DFT results

Compound  Case  Theory  Remark  Result
amorphous SiO2 with 4.1 OH per nm²  (cyclopentadienyl)trimethoxohafnium adsorbed on a full inhibitor layer of acetic acid (bound by AcOH + OH* → C2H3O2* + H2O; 3.4 per nm²), less one molecule per cell,, 1.45 nm² cell, gas at 10 Pa  transition-state theory on r²SCAN+rVV10  not checked against measurements; one patch of a glass that a learned potential made; the slab has a lower form; with estimated vibrations  base-10 logarithm of the equilibrium fractional coverage of the intact adsorbate at 250 °C, without reactions -7.0
hydroxylated monoclinic ZrO2(-111), with 4.5 bridging OH per nm²  bis(cyclopentadienyl)dihydridomolybdenum adsorbed, 1.33 nm² cell, gas at 10 Pa  transition-state theory on optB88-vdW//r²SCAN+rVV10  not checked against measurements; includes a rearrangement of the surface  base-10 logarithm of the equilibrium fractional coverage of the intact adsorbate at 250 °C, without reactions -4.0
TiN (100), bare  Mo(C6H6)2 adsorbed on a full inhibitor layer of acetic acid (bound by AcOH → C2H3O2* + ½ H2; 5.6 per nm²), less one molecule per cell,, 1.78 nm² cell, gas at 10 Pa  transition-state theory on r²SCAN+rVV10  not checked against measurements; a structure isn't fully relaxed; with estimated vibrations  base-10 logarithm of the equilibrium fractional coverage of the intact adsorbate at 250 °C, without reactions -3.0
OH-terminated amorphous Al$_2$O$_3$ (7.2 OH nm⁻²)  bis(tert-butylimido)bis(dimethylamido)molybdenum adsorbed on a full inhibitor layer of bis(dimethylamino)dimethylsilane (bound by SiMe2(NMe2)2 + H* → SiC4H12N* + C2H7N; 1.8 per nm²), 1.11 nm² cell, gas at 10 Pa  transition-state theory on r²SCAN+rVV10  not checked against measurements; crowded by its periodic images; one patch of a glass that a learned potential made; the slab has a lower form; with estimated vibrations  base-10 logarithm of the equilibrium fractional coverage of the intact adsorbate at 250 °C, without reactions -10.0
OH-terminated amorphous HfO$_2$ (6.7 OH nm⁻²)  tetrakis(tert-butoxo)hafnium adsorbed on a full inhibitor layer of (dimethylamino)trimethylsilane (bound by SiMe3(NMe2) + H* → SiC3H9* + C2H7N; 2.5 per nm²), less one molecule per cell,, 1.19 nm² cell, gas at 10 Pa  transition-state theory on optB88-vdW//r²SCAN+rVV10  not checked against measurements; crowded by its periodic images; one patch of a glass that a learned potential made; with estimated vibrations  base-10 logarithm of the equilibrium fractional coverage of the intact adsorbate at 250 °C, without reactions -1.6
bare W(110)  bis(ethylbenzene)molybdenum adsorbed on a full inhibitor layer of acetic acid (bound by AcOH → C2H3O2* + ½ H2; 7.4 per nm²), 1.48 nm² cell, gas at 10 Pa  transition-state theory on optB88-vdW//r²SCAN+rVV10  not checked against measurements; with estimated vibrations  base-10 logarithm of the equilibrium fractional coverage of the intact adsorbate at 250 °C, without reactions -6.5
a-Si$_3$N$_4$ slab terminated by NH$_2$ (4.3 nm⁻²) and NH (4.3 nm⁻²)  MoCl5 adsorbed on a full inhibitor layer of HCOOH (bound by HCOOH + NH2* → CHO2* + NH3; 4.3 per nm²), 1.16 nm² cell, gas at 10 Pa  transition-state theory on r²SCAN+rVV10  not checked against measurements; one patch of a glass that a learned potential made; the slab has a lower form; with estimated vibrations  base-10 logarithm of the equilibrium fractional coverage of the intact adsorbate at 400 °C, without reactions -5.4
bare TiSi$_2$(001) in the C54 phase  aniline adsorbed, 1.57 nm² cell, gas at 10 Pa  transition-state theory on rev-vdW-DF2//r²SCAN+rVV10  not checked against measurements; includes a rearrangement of the surface; the slab has a lower form  base-10 logarithm of the equilibrium fractional coverage of the intact adsorbate at 250 °C, without reactions -0.2
bare Cu(111)  benzotriazole adsorbed, 0.88 nm² cell, gas at 10 Pa  transition-state theory on rev-vdW-DF2//r²SCAN+rVV10  this method missed its lab check on desorption  base-10 logarithm of the equilibrium fractional coverage of the intact adsorbate at 250 °C, without reactions -6.4
bare Mo(110)  tricarbonyl(2,3-dimethylbutadiene)ruthenium adsorbed, 1.12 nm² cell, gas at 10 Pa  transition-state theory on r²SCAN+rVV10  -  base-10 logarithm of the equilibrium fractional coverage of the intact adsorbate at 250 °C, without reactions 0.0
clean Ru(0001)  aniline adsorbed, 1.01 nm² cell, gas at 10 Pa  transition-state theory on rev-vdW-DF2//r²SCAN+rVV10  this method missed its lab check on desorption  base-10 logarithm of the equilibrium fractional coverage of the intact adsorbate at 250 °C, without reactions 0.0